{"formula": "diamond(111) with every top-layer C capped by a single H", "case": "etch step (*C)3CH + O(g) → (*C)3C• + OH(g) (O• taking H), 0.88 nm² surface cell", "xc": "RPBE//r²SCAN+rVV10", "remark": "r2SCAN+rVV10 missed its lab check on barriers; a spin crossing wasn't calculated; no saddle was found; other bonds change too; semilocal DFT tends to lower or remove radicals' barriers; the barrier from the intact adsorbed state is unknown", "overall barrier including desorption (largest rise from any state to a later one) [eV]": 3.69}
{"formula": "amorphous indium zinc oxide with an atomic In:Zn ratio of 1:2", "case": "Zn atom (bonded to 4 O; 3.69 Å from the defect) at an O vacancy holding two H (charge +2; as one H on metal and a hydroxyl; the missing O was bonded to 2 In and 2 Zn; nearest metals Zn at 1.9 Å, In at 2.4 Å, Zn at 2.7 Å, In at 2.7 Å and Zn at 3.1 Å)", "xc": "r2SCAN", "remark": "not checked against measurements; a learned potential made the glass; without the cell's charged background, about 0.2 eV higher per unit of positive charge; with the core hole its sign may differ", "Zn 1s binding energy shift in the initial-state approximation, relative to the Zn mean in the pristine film [eV]": -0.14, "initial-state ΔBE(Zn 1s) vs. the same atom without the defect [eV]": -0.12}
{"formula": "α-cristobalite SiO2(101) with 4.9 single silanols per nm²", "case": "band of the N-H stretch of NH bonded to Mo and N (mixed with the symmetric N-H stretch of weakly hydrogen-bonded NH2 bonded to N; one mode per cell) at the reacting site after the step O-MoCl4* + N2H4 → O-MoCl3(NHNH2)* + HCl (earlier: MoCl5 binds at O-H and loses Cl as HCl), 1.6 nm² cell", "xc": "r²SCAN+rVV10", "remark": "the product may have lower forms", "average length of the stretching bonds [Å]": 1.020, "Cartesian interatomic force constant along the bond [eV/Å²]": 39.3, "relative weight of the specified vibration in the band [%]": 77}
{"formula": "indium gallium zinc oxide (ZnInGaO4)", "sg": "R3m, No. 160", "case": "point defect As_i, modeled as ordered, q = +3 defects at 1E20/cm³, 300 K, single-mode relaxation-time approximation, no phonon scattering by electrons or holes", "xc": "r²SCAN + T-matrix and Boltzmann transport", "remark": "this method missed its lab check on dopants that give free carriers; the defect's scattering is probably a little low; the real, disordered material conducts heat much less well; rough, as an atom is too loosely held to be harmonic", "phonon frequency at 50% cumulative lattice thermal conductivity [THz]": 1.6, "phonon MFP at 50% thermal conductivity accumulation [nm]": 84}
{"formula": "gaseous SbCl2(NCO)", "case": "name: dichloro(isocyanato)antimony", "xc": "G0W0@ωB97X-D3(BJ)//ωB97X-D3(BJ)", "remark": "not checked against measurements", "ionisation energy of occupied level 14, counted from the highest, degenerate levels grouped [eV]": 25.8, "ionisation energy of occupied level 15, counted from the highest, degenerate levels grouped [eV]": 29.1, "ionisation energy of occupied level 16, counted from the highest, degenerate levels grouped [eV]": 34.3}
{"formula": "single tungsten adatom on Cu(111) whose surface layer is a quarter Bi", "xc": "transition-state theory on r²SCAN+rVV10", "remark": "not checked against measurements; the adatom is metastable, as it's lower once it enters or rearranges the surface; functionals disagree on its spin; the added element's arrangement is assumed", "Γ_hop per path in the easiest direction at 25 °C [s⁻¹]": 62, "Γ_hop per path in the easiest direction at 100 °C [s⁻¹]": 8800, "Γ_hop per path in the easiest direction at 250 °C [s⁻¹]": 2.5e+06, "Γ_hop per path in the easiest direction at 400 °C [s⁻¹]": 5.7e+07}
{"formula": "amorphous In-Ga-Zn oxide (In:Ga:Zn = 3:1:1)", "case": "In atom (bonded to 6 O at 2.15 to 2.27 Å), defect-free, quenched sample 5", "xc": "r2SCAN", "remark": "such values missed their lab check, which had only other elements; a learned potential made the glass", "indium-115 quadrupolar coupling C_Q [MHz]": 203, "quadrupolar asymmetry parameter η_Q": 0.38}
{"formula": "beta-Ga2O3", "sg": "C2/m", "case": "C on O's site next to Ti on Ga's site, charge 0, spin 1/2, on the Ga site with 6 O at a mean 2.00 Å and the O site with 3 Ga at a mean 1.87 Å, about Cs symmetry, nucleus: O with 3 Ga at 1.84 to 1.95 Å, 2.68 Å from the atom with the most spin", "xc": "r²SCAN on HSE06 geometries", "remark": "this charge is never the stable one", "nuclear quadrupole coupling constant of ¹⁷O [MHz]": 5.89, "spin density integrated over the atom's Voronoi cell [electrons]": 0.051}